Calculated properties

r2SCAN+rVV10 on rescaled r2SCAN geometries run on Hf in P63/mmc, Cl trapped at a vacancy, vacancies in equilibrium, under 1 bar of Cl2, if no compound forms (remark: not checked against measurements) finished: base-10 logarithm of the solid solubility of chlorine at 100 °C in atoms per matrix atom = -11.8, base-10 logarithm of the solid solubility of chlorine at 400 °C in atoms per matrix atom = -8.2, base-10 logarithm of the solid solubility of chlorine at 800 °C in atoms per matrix atom = -6.5
r²SCAN run on cubic HfN in Fm3̄m, point defect Clᵢ, Cl on the N site with the host atom pushed off it, p(Cl₂) = 1 bar, assuming no compound formation (remark: not checked against measurements; the small cell strains the interstitial, raising its energy) finished: base-10 logarithm of the solid solubility of chlorine at 100 °C in atoms per matrix atom = -104.2, base-10 logarithm of the solid solubility of chlorine at 400 °C in atoms per matrix atom = -59.7, base-10 logarithm of the solid solubility of chlorine at 800 °C in atoms per matrix atom = -39.0
r²SCAN run on hexagonal TaSi₂ in P6₂22, point defect Clᵢ, in equilibrium with Cl₂ at 1 bar, compound phases excluded (remark: not checked against measurements) finished: base-10 logarithm of the solid solubility of chlorine at 100 °C in atoms per matrix atom = -95.5, base-10 logarithm of the solid solubility of chlorine at 400 °C in atoms per matrix atom = -54.9, base-10 logarithm of the solid solubility of chlorine at 800 °C in atoms per matrix atom = -36.1
PBEsol on rescaled r2SCAN geometries run on tetragonal IrO₂ in P4₂/mnm, point defect Clᵢ, Cl on the O site with the host atom pushed off it, p(Cl₂) = 1 bar, assuming no compound formation (remark: not checked against measurements) finished: base-10 logarithm of the solid solubility of chlorine at 100 °C in atoms per matrix atom = -86.1, base-10 logarithm of the solid solubility of chlorine at 400 °C in atoms per matrix atom = -49.5, base-10 logarithm of the solid solubility of chlorine at 800 °C in atoms per matrix atom = -32.5
r²SCAN run on Au in Fm-3m, Cl trapped at a vacancy, vacancies in equilibrium, under 1 bar of Cl2, if no compound forms (remark: not checked against measurements) finished: base-10 logarithm of the solid solubility of chlorine at 100 °C in atoms per matrix atom = -17.2, base-10 logarithm of the solid solubility of chlorine at 400 °C in atoms per matrix atom = -11.2, base-10 logarithm of the solid solubility of chlorine at 800 °C in atoms per matrix atom = -8.4
PBEsol on rescaled r2SCAN geometries run on IrSi in Pnma, interstitial Cl, under 1 bar of Cl2, if no compound forms (remark: not checked against measurements; the small cell strains the interstitial, raising its energy) finished: base-10 logarithm of the solid solubility of chlorine at 100 °C in atoms per matrix atom = -67.1, base-10 logarithm of the solid solubility of chlorine at 400 °C in atoms per matrix atom = -39.3, base-10 logarithm of the solid solubility of chlorine at 800 °C in atoms per matrix atom = -26.3
r2SCAN+rVV10 on rescaled r2SCAN geometries run on hexagonal TaN in P6̄m2, point defect Clᵢ, host N forced off its site and replaced there by Cl, exposed to 1 bar HCl + 1 bar H₂, compound formation suppressed (remark: not checked against measurements; the small cell strains the interstitial, raising its energy) finished: base-10 logarithm of the solid solubility of chlorine at 100 °C in atoms per matrix atom = -140.7, base-10 logarithm of the solid solubility of chlorine at 400 °C in atoms per matrix atom = -80.3, base-10 logarithm of the solid solubility of chlorine at 800 °C in atoms per matrix atom = -52.2